First-principles data

According to ωB97X-D3(BJ), the ligand redistribution NbH2Cl3(g) + BH3(g) → NbH3Cl2(g) + BH2Cl(g) has a length of the newly formed Nb–H bond in the first product of 1.70 Å, a Mayer bond order (MBO) of the newly formed Nb–H bond in the first product of 0.94 and a q_Nb (Hirshfeld, product 1) of 0.62 e.